Simulation summary

adsorbed (CH3)2NNH2 on Mo(110) with preadsorbed NH at 10.7 per nm², A = 1.12 nm²; RPBE//rev-vdW-DF2 (remark: the same calculation in rev-vdW-DF2 missed its lab check on clean surfaces; it binds differently on the clean surface); adsorption energy relative to that on the clean surface (positive = destabilized): 0.62 eV
adsorbed Rh(CH2CHCH2)3 on Rh(211) with preadsorbed CH2CHCH2 at 2.2 per nm², A = 1.78 nm²; r²SCAN+rVV10//rev-vdW-DF2 (remark: the same calculation in rev-vdW-DF2 missed its lab check on clean surfaces; an adsorbed state may be short-lived; it may split as it lands; the slab's lower magnetic state isn't used); adsorption energy relative to that on the clean surface (positive = destabilized): 2.20 eV
adsorbed RuCl2(CO)3 on Ru(0001) with preadsorbed B at 23.6 atoms/nm², A = 1.02 nm²; RPBE//rev-vdW-DF2 (remark: the same calculation in rev-vdW-DF2 missed its lab check on clean surfaces; the surface itself rearranges; an adsorbed state may be short-lived; it may split as it lands; the layer has a lower arrangement that the search missed; the search may have missed a lower arrangement of the layer); adsorption energy relative to that on the clean surface (positive = destabilized): 1.51 eV